free-standing ZrO2 slab (parent phase: monoclinic P21/c, orientation: (011), cation layers: 8), each surface carrying 5 added H2O per 38 Å²; r2SCAN+rVV10 (remark: not checked against measurements); energy with respect to the bulk monoclinic (P21/c) phase and isolated H2O at 0 K -250.6 meV per cation
freestanding (010)-oriented HfO2 thin film 6 cation layers thick, cut from the ferroelectric orthorhombic Pca2_1 phase, polar axis along c, 4 H2O adsorbed on each surface per 26 Å² cell; r2SCAN on r2SCAN+rVV10 geometries (remark: not checked against measurements); energy with respect to the bulk monoclinic (P21/c) phase and isolated H2O at 0 K -197.6 meV per cation; relative energy of the parent bulk polymorph, referenced to bulk monoclinic P21/c 61.7 meV per cation
a free-standing (111) film of 3 cation layers cut from monoclinic (P21/c) Hf0.5Zr0.5O2, Hf and Zr in alternate planes, with 4 H2O taken up on each face per 49 Å² cell; r2SCAN+rVV10 (remark: not checked against measurements); energy with respect to the bulk monoclinic (P21/c) phase and isolated H2O at 0 K -86.3 meV per cation